Computed values

Within r²SCAN, the (La_{Zr}–H_{i}) defect complex in ordered Hf0.5Zr0.5O2 (space group Pc, no. 7) (polar orthorhombic phase, Hf and Zr in alternate (001) planes, charge -2, C1 symmetry, local vibrational mode: the 2nd highest of 3) is found to have a fractional contribution of the defect's hydrogen atom to the kinetic energy of the mode of 0.95 and a mode kinetic energy fraction on O at 2.28 Å from the defect's H of 0.02.
Within r²SCAN, the (Li_{Ga}–P_{N}) defect complex in wurtzite gallium(III) nitride (charge -2, C3v symmetry, local vibrational mode: the 3rd highest of 7, mostly of atoms other than the defect's Li, 2-fold degenerate) (remark: may lie within the host's longitudinal optical band) is found to have a proportion of the vibrational mode's kinetic energy carried by an N neighbour 1.99 Å away from the Li of the defect (greatest share of 3 such neighbours) of 0.28, a proportion of the vibrational mode's kinetic energy carried by an N neighbour 1.99 Å away from the Li of the defect (2nd greatest share of 3 such neighbours) of 0.24 and a proportion of the vibrational mode's kinetic energy carried by an N neighbour 1.99 Å away from the Li of the defect (3rd greatest share of 3 such neighbours) of 0.23.